compound, system, theory, remark, Ir 4f7/2 XPS peak position on a Fermi-referenced binding-energy scale calibrated with one measured line [eV], Ir 4f7/2 binding energy shift relative to the substrate peak [eV]
Ir(111) with a quarter monolayer of O adsorbed at fcc hollows in a (2×2) pattern, "surface Ir atom (bonded to 9 Ir, and to Br of the adsorbate; 1.2 Å below the adsorbate-free surface's top heavy atom) beside intact adsorbed HBr, coverage 0.98 per nm²", PBEsol ΔSCF on r2SCAN+rVV10 geometries, "at best metastable, as a reacted form is lower", 60.37, -0.43